| compound | case | functional | remark | XPS chemical shift of Ti 2p3/2 from the substrate component [eV] |
|---|---|---|---|---|
| TiN(111) with a mixed O/OH termination (O:OH = 2:1) filling all sites of the next N layer | surface Ti atom (bonded to 3 O, and to 2 F of the adsorbate; 1.0 Å above the adsorbate-free surface's top heavy atom) beside reacted F2 (split into 2 × F (on Ti)), adsorption density 1.08 nm⁻² | PBEsol ΔSCF on r²SCAN+rVV10 geometries | its lab check passed, but had no case like this; an idealized termination; other products may be lower | 1.56 |